{"formula": "bare platinum(111)", "case": "reaction SiMe2(NMe2)2 → SiMe2(NMe2)* + NMe2* (SiMe2(NMe2)2 = bis(dimethylamino)dimethylsilane), 10 Pa gas pressure, 1.07 nm² cell", "xc": "transition-state theory on optB88-vdW//r2SCAN+rVV10", "remark": "r2SCAN+rVV10 missed its lab check on sticking probabilities; its electronic state is in doubt; the product can fall back, so it assumes a further step that takes 1 s; with estimated vibrations", "log10(r_net / s⁻¹) per site at 150 °C, competing reactions neglected": 0.9, "log10(r_net / s⁻¹) per site at 250 °C, competing reactions neglected": 1.7, "log10(r_net / s⁻¹) per site at 350 °C, competing reactions neglected": -0.4, "log10(r_net / s⁻¹) per site at 450 °C, competing reactions neglected": -2.7}
{"formula": "silanol-terminated SiO2 (α-cristobalite, (101) face) with 4.9 single ≡Si–OH sites per nm²", "case": "C atom (in C2H5Cl2HfO2; bonded to 2 H, O and C; one of 2 alike) of the adsorbed product of the step O-HfCl3* + glycol → O-HfCl2(OCH2CH2OH)* + HCl (earlier: HfCl4 binds at O-H and loses Cl as HCl), 0.61 nm⁻² coverage", "xc": "r2SCAN ΔSCF on r2SCAN+rVV10 geometries", "remark": "not checked against measurements; the product may have lower forms", "core-level C 1s binding-energy shift (relative to C bonded to 2 H, O and C in gaseous glycol) [eV]": 0.26, "initial-state part of the C 1s shift (relative to C bonded to 2 H, O and C in gaseous glycol) [eV]": 1.28, "final-state (screening) part of the C 1s shift (relative to C bonded to 2 H, O and C in gaseous glycol) [eV]": -1.02}
{"formula": "gaseous Sb(SiMe3)3", "case": "name: tris(trimethylsilyl)antimony", "xc": "ωB97M-V//ωB97X-D3(BJ)", "remark": "not checked against measurements", "first vertical ionization energy [eV]": 7.44, "adiabatic ionization potential [eV]": 6.66}
{"formula": "gas-phase reaction vtms → Si(CH3)3 + CH2CH", "case": "vtms: vinyltrimethylsilane, SiC5H12", "xc": "CCSD(T)//PBE0-D3(BJ)", "remark": "not checked against measurements", "ΔH_rxn at 298 K [kJ/mol]": 418.2}
{"formula": "corundum (aluminum oxide)", "case": "Fe_Al, charge -1, spin 2, about C1 symmetry, nucleus: Al with 6 O at 1.86 to 1.99 Å, 3.44 Å from the atom with the most spin", "xc": "r2SCAN on HSE06 geometries", "²⁷Al CQ [MHz]": -4.86, "Voronoi spin population of the atom [electrons]": 0.003}
{"formula": "reaction HCl* + O* → OH* + Cl* on Si-terminated MnP-type RhSi(011) (axes b < a < c)", "xc": "harmonic transition-state theory on RPBE//rev-vdW-DF2", "common logarithm of the rate constant of the forward reaction in s⁻¹ per site, at 200 °C and unit coverages": 12.2, "common logarithm of the rate constant of the forward reaction in s⁻¹ per site, at 300 °C and unit coverages": 12.3, "common logarithm of the rate constant of the forward reaction in s⁻¹ per site, at 400 °C and unit coverages": 12.4, "log10(k_rev/s⁻¹) at 300 °C, per site at unit coverages": -7.8}
{"formula": "O at the Σ3 (111)[1-10] symmetric tilt grain boundary in bcc Mo", "case": "interstitial, 5.82 solute atoms per nm²", "xc": "r2SCAN + Landauer transport", "remark": "this method missed its lab check on pure metals' clean boundaries", "solute-induced increase in specific grain boundary resistance [fΩ m²]": 0.165, "ASR (area-specific resistance) [fΩ m²]": 0.949, "1 − T̄ (T̄ = mean electron transmission probability) [%]": 53.5, "Landauer conductance per unit area [×10¹⁵ S/m²]": 0.5633}
{"formula": "LuNiC2", "sg": "Amm2", "xc": "LAK", "remark": "not checked against measurements; the lattice has imaginary phonons at 295 K in one or more functionals", "(ρ₀λ)_a, constant mean free path [×10⁻¹⁶ Ω m²]": 9.86, "resistivity–mean free path product for transport along b, constant-λ approximation [×10⁻¹⁶ Ω m²]": 37.1, "ρλ along the c axis at constant λ [×10⁻¹⁶ Ω m²]": 78.9, "directionally averaged resistivity–mean free path product, constant-λ approximation [×10⁻¹⁶ Ω m²]": 21.3}
{"formula": "NaTl-type LiIn", "case": "DFT-r2SCAN optimised crystal structure", "xc": "r²SCAN", "remark": "the lattice has imaginary phonons at 295 K in one or more functionals", "mean Fermi velocity vF [×10⁵ m/s]": 7.65}
{"formula": "SiBr3I on the Mo/Si-terminated (110) surface of tetragonal MoSi2", "xc": "optB88-vdW//rev-vdW-DF2", "remark": "the same calculation in rev-vdW-DF2 missed its lab check", "adsorption energy E_ads (negative = bound) [eV]": -2.78, "reaction energy of formation from gaseous HBr, SiH4, HI and H2 [eV]": -5.78}
{"formula": "the Rh2Si-terminated MnP-type RhSi(101) / 7 atomic planes of N-terminated rock-salt TiN(111) / Rh2Si-terminated MnP-type RhSi(101) junction", "case": "listed from the bottom up, matched at 4:14:4 surface cells, strained by up to 3.8%, each crystal's close-packed rows turned from the last one's by 8° then 8°, the two leads aligned", "xc": "r²SCAN", "remark": "this method missed its lab check; an idealized interface; a lower structure may exist", "Wad (TiN/upper RhSi) [J/m²]": 1.95}
{"formula": "gaseous Zr(SH)", "case": "name: (sulfanyl)zirconium", "xc": "ωB97M-V//ωB97X-D3(BJ)", "remark": "the doublet is spin-contaminated, so the true gap may differ much; a ground state's spin is unsure; the neutral has a lower form", "electronic energy difference E(doublet) − E(quartet) [eV]": 0.00}
{"formula": "a free-standing (101) film of 8 cation layers cut from polar orthorhombic (Pca21) HfO2", "case": "polar axis c, with 1 × (O replaced by NH) on each face per 36 Å² cell", "xc": "r2SCAN+rVV10", "remark": "not checked against measurements; includes the effect of the field from its faces' net charge; it may have no barrier to the lower form; only metastable", "slab excess energy over the bulk crystal and isolated NH3 and H2O at 0 K, divided by the combined area of both faces [J/m²]": 2.786, "energy above the monoclinic bulk (space group P21/c), with NH3 and H2O referenced to the free molecules at 0 K [meV per cation]": 835.9, "reaction energy relative to the bare film per O replaced by NH, with NH3 consumed and H2O released (negative if favorable) [eV]": 0.945, "ΔE above the lowest-energy configuration found for the same film [meV per cation]": 21}
{"formula": "Br⁻ formation from gaseous RuBr2(CO)3 by electron-induced ion-pair dissociation, leaving RuBr(CO)3⁺", "xc": "PBE0-D3(BJ)//ωB97X-D3(BJ)", "remark": "not checked against measurements", "thermodynamic threshold (T = 0 K) [eV]": 7.23}
{"formula": "Ga-Zn-O in the amorphous phase (Ga:Zn at. ratio 1:5)", "case": "O atom (of a hydroxyl; neighbours Zn at 1.93 Å (which has 4 O), Zn at 2.06 Å (4 O); H at 0.988 Å; 0.99 Å from the defect) at interstitial H (charge -1; as a hydroxyl; nearest metals Zn at 2.4 Å, Zn at 2.4 Å, Zn at 2.6 Å, Zn at 2.6 Å and Zn at 3.3 Å)", "xc": "r²SCAN", "remark": "such values missed their lab check; a learned potential made the glass; it may ionize in a larger cell; metals trap two of the electrons, and in HSE06 such forms are almost never as stable as charge +1; includes a lasting rearrangement of the glass", "¹⁷O quadrupole coupling C_Q (eQV_zz/h) [MHz]": -4.62, "EFG tensor asymmetry": 0.56}
{"formula": "P at the (20-21)[1-210] symmetric tilt grain boundary in hcp Ru", "case": "substituting on the most open Ru site, one solute atom per 0.72 nm²", "xc": "r²SCAN", "remark": "this method missed its lab check", "segregation energy ΔE_seg from a bulk Ru substitutional site (negative if bound) [eV]": -0.40}
{"formula": "clean Ge(001)-(2×1) surface, εxx = εyy = +1.5%", "case": "reaction GeH4(g) → GeH3* + H* (dissociative adsorption) at the two atoms of one dimer (bare Ge and bare Ge), 2.64 nm² simulation cell", "xc": "r2SCAN+rVV10", "remark": "not checked against measurements", "adsorption energy before reaction (negative if bound) [eV]": -0.40, "ΔE_rxn from the separated reactants to the product [eV]": -1.69}
{"formula": "P63mc 4H-SiC with 2.08% As occupancy of the Si sublattice (1.0×10²¹ cm⁻³)", "case": "ordered neutral k-site dopants, 4 C neighbors, undoped-host lattice (r2SCAN), site sym. 3m, w/o SOC", "xc": "HSE06 on r2SCAN geometries", "remark": "not checked against measurements", "calculated band gap Eg of the undoped host [eV]": 3.136}
{"formula": "asymmetric 61.9° grain boundary (1 -5 5)/(-7 -1 1) (Σ17) in L12 Al3Lu", "xc": "r²SCAN", "remark": "not checked against measurements; may depend on the cell's size", "γGB [J/m²]": 0.75}
{"formula": "the third transition state in the aqueous cleavage of the Si-O bond of SiF3-OSi(OSiH3)3 (a cluster model of SiO2) by OH⁻", "case": "3 further explicit waters, etchant at 1 mol/L, associative path; at this point: Si-O breaks and 3 H transfers", "xc": "ωB97M-V/SMD//B3LYP-D4", "bond order (Wiberg) of the Si–O linkage to the departing fragment": 0.44, "IAO charge on the central Si atom [e]": 1.91, "IAO partial charge of the leaving oxygen atom [e]": -0.98}
{"formula": "gas-phase dissociative electron attachment e⁻ + PH(iPr) → PH + iPr⁻", "xc": "PBE0-D3(BJ)//ωB97X-D3(BJ)", "remark": "not checked against measurements", "thermodynamic threshold (T = 0 K) [eV]": 3.00}
{"formula": "F-43m InP host with tellurium incorporated at 3.7% of the phosphorus lattice positions (7.3×10²⁰ cm⁻³)", "case": "periodic dopant array, charge state q = 0, cell fixed to the undoped r2SCAN+rVV10 lattice, no SOC", "xc": "TASK on r2SCAN geometries", "remark": "the same calculation in HSE06 missed its lab check", "calculated band gap change of the undoped host at the same electron concentration in a jellium background [eV]": -0.026}
{"formula": "GaAs", "sg": "F-43m", "case": "in biaxial tension in (100), equal strains in the plane, free along its normal", "xc": "r²SCAN", "min. phonon freq. (18% biaxial strain, small-supercell q-points, excl. Γ acoustic modes, imaginary if < 0) [THz]": 1.77}
{"formula": "silicon atom replacing tungsten in a free-standing WSi2N4 monolayer", "xc": "rev-vdW-DF2", "remark": "such values missed their lab check", "E(+/0) - E_VBM [eV]": -0.24, "E_CBM - E(+/0) [eV]": 2.32, "vacuum-aligned ε(+1/0) [eV]": -5.59, "E(0/−) - E_VBM [eV]": 0.78, "E_CBM - E(0/−) [eV]": 1.30, "vacuum-aligned ε(0/-1) [eV]": -4.56}